hcp Ru (112̄3)[11̄00] symmetric tilt grain boundary containing Al, substituting for Ru 1.7 Å from the boundary plane, one solute atom per 0.83 nm²; DFT (r2SCAN) (remark: this method missed its lab check); E_seg vs. substitutional solute in bulk Ru (E_seg < 0: segregation favored): -0.53 eV